DFT results

Q: What does r²SCAN give for Sr3Hf on amorphous SiO2 (remark: a learned potential made the glass)?
A: The effective work function (EWF) is 2.953 eV and the vacuum work function of the separated metal slab is 2.532 eV.

Task: estimate the r2SCAN+rVV10 result for TiN(001) on Mo2C(110) (ζ-Fe2N structure).
Answer: work of separation 2.87 J/m^2, adhesion energy Wad (capped at twice the metal's surface energy) 2.87 J/m^2, θc 52 degrees and interfacial separation 1.88 Å